Relaxed structures from a DFT study of Si on Ga's site at the P core of the Lomer edge dislocation in GaP (F-43m)

They can include metastable forms and reference structures, such as a clean host or a free molecule. Learned potentials proposed many of the starting structures, and made any amorphous part.

The defect in the dipole's cell (Ga279P280Si, charge +1), relaxed in r2SCAN:
560
Lattice="19.1433 -19.3605 -1.9294 19.1434 19.3605 1.9258 0 0 15.4207" pbc="T T T"
Ga 19.173 -17.304 -0.001
P 17.365 -15.87 -0.003
P 21.183 -15.921 -0.002
Ga 19.654 -11.774 -0.002
Ga 23.491 -11.807 -0.002
Ga 15.908 -11.672 -0.004
Ga 12.126 -11.505 -0.016
P 25.49 -10.458 -0.003
P 21.59 -10.39 -0.002
P 14.065 -10.276 0.011
P 17.816 -10.339 0
P 10.207 -10.24 -0.002
Ga 8.295 -6.406 -0.002
Ga 12.119 -6.406 -0.003
Ga 15.868 -6.31 -0.001
Ga 19.589 -6.222 -0.002
Ga 23.447 -6.21 -0.003
Ga 27.377 -6.128 -0.003
Ga 31.324 -6.128 -0.003
P 10.207 -5.156 -0.001
P 6.459 -5.021 -0.001
P 13.955 -5.021 -0.001
P 17.655 -4.842 -0.002
P 21.466 -4.828 -0.002
P 25.353 -4.771 -0.004
P 33.348 -4.771 -0.004
P 29.351 -4.655 -0.004
Ga 8.996 -1.187 -0.001
Ga 11.417 -1.187 -0.001
Ga 5.326 -0.789 0
Ga 15.087 -0.789 -0.001
Ga 1.474 -0.716 0
Ga 18.941 -0.716 -0.002
Ga 22.823 -0.672 -0.002
Ga 35.878 -0.672 -0.003
Ga 26.774 -0.568 0.004
Ga 31.928 -0.567 0.004
P 18.79 -18.649 1.926
Ga 21.389 -14.554 1.926
Ga 17.569 -14.511 1.926
P 23.4 -13.203 1.925
P 19.529 -13.142 1.926
P 15.812 -12.994 1.926
Ga 14.064 -8.963 1.926
Ga 17.822 -8.997 1.926
Ga 21.596 -9 1.925
Ga 25.482 -9.027 1.925
Ga 10.207 -8.946 1.927
P 8.271 -7.697 1.927
P 12.142 -7.697 1.926
P 15.944 -7.628 1.926
P 19.687 -7.592 1.926
P 23.528 -7.614 1.925
P 27.416 -7.564 1.925
Ga 10.207 -3.876 1.927
Ga 6.578 -3.712 1.927
Ga 13.836 -3.712 1.927
Ga 17.461 -3.484 1.926
Ga 21.28 -3.454 1.925
Ga 25.216 -3.376 1.924
Ga 33.485 -3.376 1.923
Ga 29.351 -3.228 1.925
P 8.451 -2.425 1.927
P 11.963 -2.425 1.927
P 4.918 -2.127 1.928
P 15.495 -2.126 1.926
P 19.281 -2.066 1.926
P 23.14 -2.034 1.925
P 35.561 -2.033 1.924
P 27.148 -1.929 1.923
P 31.553 -1.929 1.923
Ga 7.859 1.832 1.927
Ga 12.555 1.832 1.927
Ga 3.887 2.012 1.928
Ga 16.528 2.012 1.926
Ga 20.385 2.057 1.926
Ga 24.166 2.112 1.925
Ga 34.536 2.113 1.924
Ga 27.69 2.569 1.947
Ga 31.012 2.57 1.948
P 10.207 2.985 1.927
P 5.989 3.33 1.927
P 14.425 3.33 1.927
P 18.375 3.439 1.926
P 22.194 3.49 1.925
P 25.755 3.768 1.92
P 32.947 3.769 1.92
Ga 8.268 7.414 1.927
Ga 12.147 7.414 1.927
Ga 16.067 7.553 1.926
Ga 19.904 7.586 1.926
Ga 23.65 7.688 1.923
Ga 27.432 7.855 1.909
P 10.207 8.882 1.927
P 14.068 8.903 1.926
P 17.968 8.97 1.926
P 21.742 9.021 1.926
P 25.493 9.084 1.937
Ga 19.968 13.138 1.926
Ga 23.689 13.051 1.925
Ga 16.111 13.151 1.926
P 18.092 14.532 1.926
P 21.903 14.518 1.926
P 29.35 4.146 1.978
P 14.065 -10.276 3.841
Ga 19.173 -17.304 3.854
P 17.365 -15.87 3.854
P 21.183 -15.921 3.853
Ga 19.654 -11.774 3.853
Ga 23.491 -11.807 3.853
Ga 15.907 -11.672 3.856
Ga 12.126 -11.505 3.869
P 25.49 -10.458 3.853
P 21.59 -10.39 3.852
P 17.816 -10.339 3.852
P 10.207 -10.24 3.855
Ga 8.295 -6.406 3.856
Ga 12.119 -6.406 3.856
Ga 15.868 -6.31 3.854
Ga 19.589 -6.223 3.853
Ga 23.446 -6.211 3.853
Ga 27.376 -6.129 3.852
Ga 31.325 -6.129 3.852
P 10.207 -5.156 3.855
P 6.459 -5.021 3.855
P 13.955 -5.021 3.854
P 17.654 -4.842 3.853
P 21.466 -4.829 3.853
P 25.353 -4.771 3.852
P 33.349 -4.771 3.852
P 29.351 -4.657 3.852
Ga 8.997 -1.187 3.855
Ga 11.417 -1.187 3.855
Ga 5.326 -0.789 3.855
Ga 15.087 -0.789 3.854
Ga 1.474 -0.716 3.855
Ga 18.94 -0.716 3.854
Ga 22.822 -0.674 3.853
Ga 35.88 -0.674 3.852
Ga 26.763 -0.593 3.853
Ga 31.938 -0.592 3.852
P 7.426 0.516 3.855
P 12.988 0.516 3.854
P 3.52 0.666 3.855
P 16.894 0.666 3.853
P 20.767 0.711 3.853
P 24.653 0.783 3.853
P 34.049 0.784 3.852
P 28.231 1.274 3.852
P 30.471 1.274 3.852
Ga 10.207 4.451 3.854
Ga 6.148 4.713 3.855
Ga 14.266 4.713 3.854
Ga 18.169 4.806 3.854
Ga 21.989 4.849 3.853
Ga 25.667 5.07 3.852
Ga 33.034 5.072 3.852
Si 29.35 5.346 3.852
P 8.245 5.969 3.854
P 12.169 5.969 3.854
P 16.158 6.157 3.854
P 20.029 6.218 3.853
P 23.747 6.365 3.853
P 27.482 6.535 3.853
P 31.219 6.535 3.852
Ga 10.207 10.325 3.854
Ga 14.076 10.333 3.854
Ga 17.962 10.36 3.854
Ga 21.736 10.363 3.853
Ga 25.493 10.397 3.853
P 16.03 11.747 3.854
P 23.613 11.733 3.853
P 12.141 11.796 3.854
P 19.87 11.768 3.853
Ga 18.278 15.906 3.854
Ga 22.097 15.876 3.854
P 20.276 17.295 3.854
P 29.351 4.144 5.726
P 18.791 -18.649 5.781
Ga 21.399 -14.554 5.781
Ga 17.589 -14.51 5.783
P 23.406 -13.202 5.781
P 19.544 -13.141 5.781
P 15.84 -12.996 5.783
Ga 10.207 -8.951 5.791
Ga 14.059 -8.976 5.776
Ga 17.821 -8.998 5.781
Ga 21.596 -9 5.78
Ga 25.483 -9.027 5.78
P 8.272 -7.701 5.782
P 12.142 -7.701 5.781
P 15.94 -7.634 5.776
P 19.687 -7.592 5.78
P 23.528 -7.614 5.78
P 27.417 -7.564 5.78
Ga 10.207 -3.877 5.783
Ga 6.578 -3.713 5.783
Ga 13.836 -3.713 5.782
Ga 17.461 -3.484 5.781
Ga 21.28 -3.455 5.781
Ga 25.216 -3.376 5.781
Ga 33.486 -3.376 5.781
Ga 29.351 -3.228 5.78
P 8.451 -2.426 5.782
P 11.963 -2.426 5.783
P 4.918 -2.127 5.783
P 15.495 -2.127 5.781
P 19.281 -2.066 5.781
P 23.14 -2.034 5.781
P 35.561 -2.034 5.78
P 27.148 -1.929 5.782
P 31.553 -1.929 5.782
Ga 7.859 1.832 5.782
Ga 12.555 1.832 5.782
Ga 3.887 2.012 5.783
Ga 16.528 2.012 5.781
Ga 20.385 2.057 5.781
Ga 24.166 2.112 5.781
Ga 34.537 2.113 5.78
Ga 27.69 2.569 5.756
Ga 31.013 2.568 5.757
P 10.207 2.985 5.782
P 5.989 3.33 5.782
P 14.425 3.33 5.782
P 18.375 3.439 5.782
P 22.193 3.49 5.782
P 25.755 3.768 5.784
P 32.947 3.769 5.784
Ga 8.268 7.414 5.782
Ga 12.147 7.414 5.782
Ga 16.067 7.553 5.781
Ga 19.905 7.586 5.781
Ga 23.65 7.688 5.783
Ga 27.431 7.855 5.795
P 10.207 8.881 5.782
P 14.068 8.902 5.781
P 17.968 8.97 5.781
P 21.742 9.021 5.779
P 25.492 9.084 5.768
Ga 16.112 13.15 5.782
Ga 19.968 13.138 5.781
Ga 23.689 13.05 5.78
P 18.092 14.532 5.781
P 21.903 14.518 5.781
Ga 19.176 -17.303 7.709
P 17.37 -15.869 7.709
P 21.187 -15.921 7.708
Ga 19.659 -11.772 7.709
Ga 23.494 -11.806 7.708
Ga 15.912 -11.669 7.711
Ga 12.146 -11.502 7.716
P 25.492 -10.457 7.708
P 21.594 -10.389 7.708
P 10.207 -10.254 7.71
P 14.078 -10.263 7.708
P 17.822 -10.337 7.709
Ga 8.294 -6.41 7.711
Ga 12.12 -6.41 7.71
Ga 15.867 -6.314 7.706
Ga 19.589 -6.223 7.708
Ga 23.447 -6.21 7.708
Ga 27.377 -6.128 7.708
Ga 31.324 -6.128 7.708
P 10.207 -5.16 7.709
P 6.459 -5.023 7.709
P 13.955 -5.023 7.709
P 17.653 -4.845 7.707
P 21.466 -4.829 7.708
P 25.353 -4.771 7.709
P 33.348 -4.771 7.709
P 29.351 -4.655 7.709
Ga 8.997 -1.187 7.71
Ga 11.418 -1.188 7.71
Ga 5.326 -0.79 7.71
Ga 15.087 -0.79 7.709
Ga 1.474 -0.716 7.711
Ga 18.94 -0.717 7.709
Ga 22.823 -0.673 7.708
Ga 35.878 -0.672 7.707
Ga 26.774 -0.568 7.701
Ga 31.927 -0.568 7.701
P 7.426 0.516 7.71
P 12.988 0.516 7.71
P 3.52 0.666 7.711
P 16.893 0.666 7.709
P 20.767 0.711 7.709
P 24.652 0.786 7.709
P 34.05 0.787 7.707
P 28.231 1.313 7.693
P 30.471 1.314 7.694
Ga 10.207 4.451 7.709
Ga 6.152 4.714 7.71
Ga 14.263 4.713 7.709
Ga 18.159 4.806 7.709
Ga 21.969 4.85 7.71
Ga 25.649 5.09 7.714
Ga 33.052 5.091 7.714
Ga 29.35 5.391 7.703
P 8.247 5.969 7.71
P 12.167 5.969 7.71
P 16.152 6.158 7.709
P 20.014 6.219 7.709
P 23.718 6.364 7.709
P 27.41 6.569 7.713
P 31.291 6.569 7.712
Ga 10.207 10.325 7.709
Ga 14.075 10.333 7.709
Ga 17.962 10.36 7.709
Ga 21.736 10.362 7.708
Ga 25.498 10.385 7.703
P 16.03 11.747 7.709
P 23.618 11.727 7.703
P 12.141 11.796 7.71
P 19.871 11.768 7.708
Ga 18.278 15.906 7.709
Ga 22.097 15.876 7.709
P 20.276 17.294 7.709
P 18.792 -18.649 9.636
Ga 21.4 -14.554 9.636
Ga 17.59 -14.508 9.636
P 23.407 -13.202 9.636
P 19.546 -13.14 9.636
P 15.841 -12.995 9.637
Ga 10.207 -8.958 9.637
Ga 14.068 -8.966 9.637
Ga 17.824 -8.997 9.637
Ga 21.598 -8.998 9.636
Ga 25.484 -9.026 9.636
P 8.272 -7.704 9.637
P 12.142 -7.703 9.637
P 15.947 -7.627 9.637
P 19.689 -7.591 9.636
P 23.53 -7.612 9.637
P 27.417 -7.562 9.636
Ga 10.207 -3.879 9.637
Ga 6.577 -3.714 9.637
Ga 13.837 -3.714 9.637
Ga 17.46 -3.488 9.636
Ga 21.28 -3.454 9.636
Ga 25.221 -3.369 9.634
Ga 33.481 -3.369 9.633
Ga 29.351 -3.221 9.634
P 8.451 -2.428 9.637
P 11.963 -2.428 9.637
P 4.918 -2.128 9.638
P 15.495 -2.128 9.636
P 19.28 -2.068 9.636
P 23.14 -2.033 9.636
P 35.561 -2.032 9.635
P 27.152 -1.917 9.632
P 31.55 -1.917 9.631
Ga 7.86 1.832 9.637
Ga 12.554 1.832 9.637
Ga 3.889 2.012 9.638
Ga 16.526 2.012 9.636
Ga 20.382 2.057 9.636
Ga 24.166 2.117 9.637
Ga 34.536 2.118 9.636
Ga 27.697 2.579 9.634
Ga 31.006 2.58 9.635
P 10.207 2.985 9.637
P 5.99 3.33 9.637
P 14.424 3.33 9.637
P 18.371 3.44 9.637
P 22.188 3.49 9.637
P 25.753 3.769 9.637
P 32.95 3.77 9.637
P 29.351 4.122 9.621
Ga 8.269 7.414 9.637
Ga 12.146 7.414 9.637
Ga 16.064 7.554 9.637
Ga 19.9 7.588 9.636
Ga 23.646 7.691 9.637
Ga 27.412 7.858 9.643
P 10.207 8.882 9.637
P 14.066 8.903 9.637
P 17.964 8.971 9.637
P 21.736 9.023 9.636
P 25.48 9.097 9.635
Ga 23.691 13.046 9.633
Ga 19.968 13.137 9.636
Ga 16.111 13.15 9.637
P 18.092 14.532 9.636
P 21.904 14.515 9.634
Ga 19.176 -17.304 11.563
P 17.37 -15.869 11.563
P 21.186 -15.921 11.563
Ga 19.659 -11.772 11.563
Ga 23.494 -11.806 11.563
Ga 15.912 -11.669 11.563
Ga 12.146 -11.502 11.557
P 25.492 -10.457 11.563
P 21.593 -10.389 11.563
P 10.207 -10.254 11.564
P 14.078 -10.263 11.565
P 17.822 -10.337 11.564
Ga 8.294 -6.41 11.564
Ga 12.12 -6.41 11.563
Ga 15.867 -6.314 11.567
Ga 19.59 -6.223 11.564
Ga 23.449 -6.207 11.563
Ga 27.378 -6.125 11.563
Ga 31.323 -6.125 11.563
P 10.207 -5.159 11.565
P 6.459 -5.023 11.565
P 13.955 -5.023 11.565
P 17.653 -4.845 11.566
P 21.466 -4.828 11.564
P 25.356 -4.765 11.563
P 33.346 -4.765 11.563
P 29.351 -4.65 11.563
Ga 8.997 -1.188 11.564
Ga 11.417 -1.188 11.564
Ga 5.327 -0.79 11.565
Ga 15.087 -0.79 11.564
Ga 1.475 -0.717 11.565
Ga 18.94 -0.717 11.563
Ga 22.823 -0.671 11.563
Ga 35.878 -0.671 11.562
Ga 26.776 -0.572 11.563
Ga 31.926 -0.572 11.563
P 7.426 0.516 11.565
P 12.988 0.516 11.564
P 3.521 0.666 11.566
P 16.893 0.666 11.564
P 20.766 0.711 11.563
P 24.652 0.785 11.563
P 34.05 0.786 11.562
P 28.231 1.299 11.562
P 30.472 1.3 11.563
Ga 10.207 4.45 11.565
Ga 6.153 4.713 11.565
Ga 14.262 4.713 11.564
Ga 18.158 4.807 11.564
Ga 21.968 4.852 11.564
Ga 25.652 5.094 11.563
Ga 33.05 5.095 11.562
Ga 29.351 5.368 11.562
P 8.248 5.97 11.565
P 12.167 5.969 11.565
P 16.15 6.158 11.564
P 20.012 6.22 11.564
P 23.717 6.365 11.563
P 27.416 6.566 11.563
P 31.285 6.567 11.562
Ga 10.207 10.326 11.565
Ga 14.074 10.335 11.565
Ga 17.96 10.361 11.565
Ga 21.734 10.364 11.563
Ga 25.489 10.394 11.563
P 16.028 11.748 11.566
P 23.611 11.733 11.563
P 12.141 11.798 11.565
P 19.868 11.769 11.564
Ga 18.277 15.907 11.564
Ga 22.098 15.873 11.564
P 20.278 17.293 11.564
P 18.79 -18.648 13.492
Ga 21.399 -14.554 13.491
Ga 17.589 -14.51 13.49
P 23.406 -13.202 13.491
P 19.544 -13.141 13.491
P 15.84 -12.996 13.491
Ga 10.207 -8.952 13.483
Ga 14.06 -8.975 13.497
Ga 17.822 -8.998 13.492
Ga 21.597 -8.999 13.491
Ga 25.483 -9.026 13.491
P 8.272 -7.701 13.493
P 12.142 -7.701 13.493
P 15.94 -7.634 13.497
P 19.687 -7.592 13.492
P 23.529 -7.613 13.49
P 27.417 -7.563 13.49
Ga 10.207 -3.876 13.491
Ga 6.577 -3.712 13.492
Ga 13.837 -3.712 13.491
Ga 17.461 -3.484 13.491
Ga 21.281 -3.453 13.491
Ga 25.221 -3.368 13.493
Ga 33.48 -3.368 13.492
Ga 29.351 -3.22 13.492
P 8.451 -2.426 13.492
P 11.963 -2.426 13.492
P 4.918 -2.127 13.493
P 15.495 -2.127 13.492
P 19.281 -2.066 13.492
P 23.141 -2.032 13.491
P 35.56 -2.032 13.49
P 27.152 -1.916 13.495
P 31.549 -1.916 13.494
Ga 7.86 1.832 13.492
Ga 12.554 1.832 13.492
Ga 3.889 2.012 13.493
Ga 16.526 2.012 13.491
Ga 20.382 2.057 13.491
Ga 24.166 2.117 13.489
Ga 34.536 2.118 13.488
Ga 27.697 2.579 13.49
Ga 31.006 2.58 13.491
P 10.207 2.985 13.492
P 5.99 3.33 13.492
P 14.424 3.33 13.492
P 18.371 3.44 13.491
P 22.188 3.49 13.49
P 25.753 3.769 13.488
P 32.95 3.77 13.488
P 29.351 4.121 13.503
Ga 8.269 7.414 13.493
Ga 12.146 7.414 13.492
Ga 16.064 7.554 13.492
Ga 19.9 7.588 13.491
Ga 23.646 7.691 13.489
Ga 27.412 7.858 13.483
P 10.207 8.882 13.492
P 14.066 8.903 13.492
P 17.964 8.971 13.492
P 21.736 9.023 13.491
P 25.48 9.097 13.492
Ga 23.69 13.046 13.494
Ga 19.967 13.138 13.492
Ga 16.109 13.154 13.492
P 18.091 14.533 13.492
P 21.904 14.516 13.493
P 7.426 0.516 15.42
P 12.988 0.516 15.42
P 3.52 0.666 15.421
P 16.894 0.667 15.419
P 20.767 0.712 15.419
P 24.652 0.786 15.418
P 34.05 0.787 15.417
P 28.231 1.314 15.432
P 30.471 1.315 15.432
Ga 10.207 4.451 15.42
Ga 6.152 4.713 15.42
Ga 14.263 4.713 15.419
Ga 18.159 4.806 15.419
Ga 21.969 4.85 15.417
Ga 25.649 5.09 15.411
Ga 33.053 5.091 15.411
Ga 29.351 5.391 15.421
P 8.247 5.969 15.42
P 12.167 5.969 15.42
P 16.152 6.158 15.419
P 20.014 6.219 15.419
P 23.718 6.364 15.417
P 27.41 6.568 15.414
P 31.291 6.569 15.413
Ga 10.207 10.326 15.42
Ga 14.075 10.334 15.42
Ga 17.961 10.361 15.42
Ga 21.736 10.363 15.419
Ga 25.498 10.385 15.424
P 16.029 11.748 15.419
P 23.618 11.727 15.423
P 12.141 11.798 15.419
P 19.87 11.768 15.42
Ga 18.277 15.907 15.42
Ga 22.096 15.876 15.419
P 20.276 17.295 15.419
